Computed values

At the PBEsol level, SrYAuS3 (space group C2/m) shows a minimum distance from Au to any other atom of 2.472 angstrom.